Calculated properties

| compound | symmetry | functional | average on-site force constant of Mn [N/m] | average on-site force constant of P [N/m] | average on-site force constant of Se [N/m] |
|---|---|---|---|---|---|
| MnPSe3 | R-3 | r2SCAN+rVV10 | 62 | 295 | 122 |